Calculations on the (112̄0) facet of Sc₃O (scandium oxide) (P6₃22, no. 182) (8.4 Å thick) with r2SCAN yield a DOS within ~0.2 eV of E_F of 1.079 states/eV per atom.

With vdW-DF3-opt2, we obtain for the (110) surface of Sc2Zr3C4 (C2/m) (12.5 Å film) a DOS within ~0.2 eV of E_F of 0.462 states/eV per atom.

With PBEsol, we obtain for the (11-20) surface of IrSb (P63/mmc) (6.0 Å film) a DOS within ~0.2 eV of E_F of 0.850 states/eV per atom.

Calculations on the (100) facet of PrCrO₄ (praseodymium chromium oxide) (I4₁/amd, no. 141) (7.2 Å thick) with r2SCAN yield a DOS within ~0.2 eV of E_F of 0.275 states/eV per atom, a spin polarisation of the electronic states near the Fermi level of 100 % and a largest atomic spin magnetic moment of 1.788 μB.

Calculations on the (100) surface of TiAl3N4 (I4/mmm) (8.2 Å film) with optB88-vdW yield a DOS within ~0.2 eV of E_F of 0.307 states/eV per atom.

With r2SCAN, we obtain for the (110) facet of Hf-Mn-Fe compound Hf₄MnFe₃ (P4/mmm, no. 123) (8.8 Å thick) a DOS within ~0.2 eV of E_F of 0.688 states/eV per atom, a spin polarisation of the electronic states near the Fermi level of -30.44 % and a largest atomic spin magnetic moment of 3.477 μB.

Calculations on YTaN2 (P63/mmc) with r2SCAN+SOC yield a DOS within ~0.2 eV of E_F of 0.023 states/eV per atom.

Calculations on the Nb-Ag compound Nb₃Ag₂ (I4/mmm, no. 139) with r2SCAN+D3(BJ) yield a DOS within ~0.2 eV of E_F of 0.622 states/eV per atom.

With LDA, we obtain for the (110) facet of Li₂CdGe (lithium cadmium germanide) (Fm3̄m, no. 225) (6.7 Å thick) a DOS within ~0.2 eV of E_F of 0.426 states/eV per atom.

With r2SCAN, we obtain for the (001) facet of ZrTiSb₂ (zirconium titanium antimonide) (P2₁, no. 4) (11.0 Å thick) a DOS within ~0.2 eV of E_F of 0.551 states/eV per atom.

With PBEsol, we obtain for the (101̄0) facet of W-Rh compound WRh₅ (P6̄2m, no. 189) (4.1 Å thick) a DOS within ~0.2 eV of E_F of 1.633 states/eV per atom.

With HSE06, we obtain for the (100) surface of SrPtZn (P4/nmm) (10.8 Å film) a DOS within ~0.2 eV of E_F of 0.335 states/eV per atom.

Calculations on the (100) facet of ZrWGe (zirconium tungsten germanide) (Pnma, no. 62) (14.0 Å thick) with HSE06 yield a DOS within ~0.2 eV of E_F of 0.422 states/eV per atom.

Calculations on Gd₂B₃C₂(010) surface (Cmmm, no. 65) (20.5 Å thick) with PBEsol yield a DOS within ~0.2 eV of E_F of 0.364 states/eV per atom, a spin polarisation of the electronic states near the Fermi level of -17.50 % and a largest atomic spin magnetic moment of 6.939 μB.

Calculations on the (110) facet of Pd-Sn compound Pd₅Sn (Cmme, no. 67) (9.1 Å thick) with WC yield a DOS within ~0.2 eV of E_F of 0.801 states/eV per atom.

Calculations on the (112̄0) facet of Mg-La-Pd compound MgLaPd₂ (R3̄m, no. 166) (9.0 Å thick) with r2SCAN+rVV10 yield a DOS within ~0.2 eV of E_F of 0.564 states/eV per atom.

Calculations on the (10-10) surface of LaPd2Ga (P63/mmc) (11.4 Å film) with HISS yield a DOS within ~0.2 eV of E_F of 0.479 states/eV per atom.

With HSE06, we obtain for the (100) facet of Ba₂InTe₄ (barium indium telluride) (P2₁/m, no. 11) (7.8 Å thick) a DOS within ~0.2 eV of E_F of 0.077 states/eV per atom.

Calculations on Cr4Ni (Fmmm) with HSE12 yield a DOS within ~0.2 eV of E_F of 0.510 states/eV per atom.

With PBEsol+SOC, we obtain for the (100) facet of YbFe₄Ge₂ (ytterbium iron germanide) (P4₂/mnm, no. 136) (7.1 Å thick) (remark: 4f moments left out) a DOS within ~0.2 eV of E_F of 1.008 states/eV per atom, a largest atomic spin magnetic moment of 2.102 μB and a maximum absolute local orbital moment of 0.069 μB.

Calculations on the (001) facet of Cr-Rh compound CrRh₂ (Cmcm, no. 63) (10.5 Å thick) with r2SCAN yield a DOS within ~0.2 eV of E_F of 1.174 states/eV per atom.

Calculations on the (001) surface of ZrNbSb (I4/mmm) (22.3 Å film) with AM05 yield a DOS within ~0.2 eV of E_F of 0.661 states/eV per atom.

With PBEsol, we obtain for a thin (110)-oriented layer of Mg-Zr-Pd compound MgZrPd₂ (thickness ~9 Å, Sn replacing the outermost Mg atoms) (remark: doubtful) a DOS within ~0.2 eV of E_F of 0.736 states/eV per atom.

Calculations on a thin (110)-oriented layer of Au-Al compound Au₂Al (thickness ~10 Å, Ag replacing the outermost Au atoms) with LDA yield a DOS within ~0.2 eV of E_F of 0.261 states/eV per atom.

Calculations on a (001) film of Ti3In (about 10 Å thick ({10-10} on the underlying hexagonal axes), with Ga for the outermost In) with HSE06 yield a DOS within ~0.2 eV of E_F of 0.675 states/eV per atom.

With PBEsol, we obtain for the (110) facet of Mn-Fe-Ni compound MnFe₂Ni₂ (P4/mmm, no. 123) (6.9 Å thick) (remark: doubtful) a DOS within ~0.2 eV of E_F of 1.275 states/eV per atom, a spin polarisation of the electronic states near the Fermi level of -36.06 % and a largest atomic spin magnetic moment of 3.848 μB.

Calculations on TiFe2Co5 (I4/mmm) with optPBE-vdW (remark: doubtful) yield a DOS within ~0.2 eV of E_F of 1.108 states/eV per atom, a spin polarisation of the electronic states near the Fermi level of -74.18 % and a largest atomic spin magnetic moment of 2.669 μB.

Calculations on the Pd-Au-Cu compound Pd₂Au₂Cu (C2/m, no. 12) with PBEsol yield a DOS within ~0.2 eV of E_F of 0.370 states/eV per atom.

With HISS, we obtain for a (100) film of Ta4Mo (about 11 Å thick ({210} on the underlying cubic axes), with Nb for the outermost Ta) a DOS within ~0.2 eV of E_F of 0.767 states/eV per atom.

With vdW-DF3-opt1, we obtain for a thin (101̄0)-oriented layer of Mo₂GaC (molybdenum gallium carbide) (thickness ~8 Å, Sn replacing the outermost Ga atoms) a DOS within ~0.2 eV of E_F of 0.686 states/eV per atom.

With PBEsol, we obtain for a (100) film of CaAuZn3 (about 8 Å thick, with Ag for the outermost Au) a DOS within ~0.2 eV of E_F of 0.455 states/eV per atom.

Calculations on the (100) facet of Ba-Ca-Zn compound BaCaZn (P4/nmm, no. 129) (9.6 Å thick) with r2SCAN (remark: doubtful) yield a DOS within ~0.2 eV of E_F of 1.006 states/eV per atom.